Rh adatom bearing a cyclic CH2CHCHCHCHCH ligand on Rh(111); rev-vdW-DF2; shortest bond from adsorbate Rh to surface Rh 2.42 Å; shortest bond from adsorbate C to surface Rh 2.13 Å; longest C-C bond length within the adsorbate 1.52 Å; longest Rh-C bond length within the adsorbate 2.15 Å